DFT results

clean (100)-oriented TiN surface, tricarbonyl(trimethylenemethane)ruthenium adsorbed on a full inhibitor layer of pyrrole (bound by pyrrole → C4H4N* + ½ H2; 3.9 per nm²), less one molecule per cell,, surface cell area 1.78 nm²; rev-vdW-DF2//r2SCAN+rVV10 (remark: not checked against measurements; the inhibitors move aside, over an unknown barrier); non-dissociative adsorption energy (negative if bound) -0.85 eV
hydroxylated (-111) surface of monoclinic ZrO₂, with 4.5 bridging OH groups per nm², tetrakis(dimethylamido)hafnium adsorbed on a full inhibitor layer of (dimethylamino)trimethylsilane (bound by SiMe3(NMe2) + H* → SiC3H9* + C2H7N; 3.0 per nm²), surface cell area 1.33 nm²; HSE06-D3(BJ)//r2SCAN+rVV10 (remark: not checked against measurements); non-dissociative adsorption energy (negative if bound) -0.78 eV
W(110) (clean surface), isopropoxodimethylaluminium adsorbed on a full inhibitor layer of aniline (bound by aniline → C6H6N* + ½ H2; 2.0 per nm²), surface cell area 1.48 nm²; r2SCAN+rVV10 (remark: not checked against measurements); non-dissociative adsorption energy (negative if bound) -1.76 eV
amorphous Si₃N₄ with 4.3 NH₂ and 4.3 NH per 100 Å² of surface, octylphosphonic acid adsorbed, surface cell area 2.33 nm²; HSE06-D3(BJ)//r2SCAN+rVV10 (remark: not checked against measurements; one patch of a glass that a learned potential made; the slab has a lower form); non-dissociative adsorption energy (negative if bound) -2.05 eV
amorphous SiO2 with 4.1 OH per nm², ZrCl4 adsorbed, 1.45 nm² cell; ωB97M-V//r2SCAN+rVV10 (remark: not checked against measurements; one patch of a glass that a learned potential made; the slab has a lower form); non-dissociative adsorption energy (negative if bound) -1.42 eV
Ru(0001) (clean surface), (dimethylamino)dimethyl(octyl)silane adsorbed, surface cell area 1.57 nm²; optB88-vdW//r2SCAN+rVV10 (remark: not checked against measurements; crowded by its periodic images); non-dissociative adsorption energy (negative if bound) -2.05 eV
amorphous HfO₂ with 6.7 OH/nm², (cyclopentadienyl)tris(dimethylamido)hafnium adsorbed on a full inhibitor layer of acetylacetone (enol) (bound by Hacac + OH* → C5H7O2* + H2O; 3.3 per nm²), surface cell area 1.19 nm²; rev-vdW-DF2//r2SCAN+rVV10 (remark: not checked against measurements; one patch of a glass that a learned potential made); non-dissociative adsorption energy (negative if bound) -0.61 eV
Cu(111) (clean surface), MoF6 adsorbed, surface cell area 0.88 nm²; RPBE//r2SCAN+rVV10 (remark: not checked against measurements); non-dissociative adsorption energy (negative if bound) 0.02 eV
amorphous Al₂O₃ with 7.2 OH/nm², MoCl5 adsorbed on a full inhibitor layer of CF3C2H4SH (bound by CF3C2H4SH + OH* → C3H4SF3* + H2O; 2.7 per nm²), less one molecule per cell,, surface cell area 1.11 nm²; r2SCAN+rVV10 (remark: not checked against measurements; one patch of a glass that a learned potential made; the slab has a lower form); non-dissociative adsorption energy (negative if bound) -1.94 eV
clean C54-TiSi₂(001), HfCl4 adsorbed on a full inhibitor layer of butanethiol (bound by BuSH → C4H9S* + H*; 5.1 per nm²), surface cell area 1.57 nm²; rev-vdW-DF2//r2SCAN+rVV10 (remark: not checked against measurements; the slab has a lower form); non-dissociative adsorption energy (negative if bound) -0.36 eV